Simulation summary

cubic gallium arsenide, Ar interstitial (Arᵢ)
functional: DD-RSH-CAM
nearest-neighbour distance d_NN of Ar (neighbour: Ga), charge 0: 2.61 Å